When MoCo<sub>6</sub>Si<sub>6</sub> (space group P6/mmm, #191) is calculated with GGA-PBE, the enthalpy of formation is -0.46 eV atom⁻¹. When ordered Sc<sub>0.5</sub>In<sub>0.5</sub>N (space group P3m1, #156) is calculated with PET-OMAD-S (machine-learned potential), the enthalpy of formation is -0.89 eV atom⁻¹.